Calculated properties

r²SCAN run on Pd2RhSbTe2 [No. 62] finished: E_compound − E_competing phases = 100 meV per atom, electronic DOS g(E_F) = 0.55 per eV per atom
r2SCAN+rVV10 run on CsAl6O2N5 [No. 121] finished: E_compound − E_competing phases = 109 meV per atom
r²SCAN run on Mo3As [No. 223] finished: E_compound − E_competing phases = 160 meV per atom, electronic DOS g(E_F) = 0.57 per eV per atom
r²SCAN run on GdAl23GeSi5O48 [No. 6] finished: E_compound − E_competing phases = 74 meV per atom
r²SCAN run on YNb2C3 [No. 164] finished: E_compound − E_competing phases = 20 meV per atom, electronic DOS g(E_F) = 0.31 per eV per atom
r2SCAN+U run on Mn5O8 [R-3m] finished: E_compound − E_competing phases = 4 meV per atom
r²SCAN run on V2Mo4N7 [No. 193] finished: E_compound − E_competing phases = 43 meV per atom, E_coh per atom = 5.81 eV/atom, electronic DOS g(E_F) = 0.25 per eV per atom
r²SCAN run on Ba2CaZrH2O4 [No. 127] finished: E_compound − E_competing phases = 43 meV per atom
r2SCAN+rVV10 run on BiCu2SbS4 [No. 31] finished: E_compound − E_competing phases = 20 meV per atom
r²SCAN run on CoNi2OsIr2Pt4 [P4/mmm] finished: E_compound − E_competing phases = 29 meV per atom
r2SCAN+rVV10 run on RbLi2Bi3Te3S3 [C2/m] (remark: with spin-orbit coupling) finished: E_compound − E_competing phases = 65 meV per atom
HSE run on Ag4SnGe3P4H12I8Br4 [No. 1] finished: E_compound − E_competing phases = -3 meV per atom
r²SCAN run on Ta4GeC3 [No. 194] finished: E_compound − E_competing phases = 28 meV per atom, electronic DOS g(E_F) = 0.41 per eV per atom
PBE0 run on Na2Ca11Mg21Ga2O36 [No. 156] finished: E_compound − E_competing phases = 96 meV per atom
r²SCAN run on Ag2BeSiS4 [No. 82] finished: E_compound − E_competing phases = -3 meV per atom
r2SCAN+rVV10 run on CaY6ZrCON6 [P4/mmm] finished: E_compound − E_competing phases = 40 meV per atom, electronic DOS g(E_F) = 0.03 per eV per atom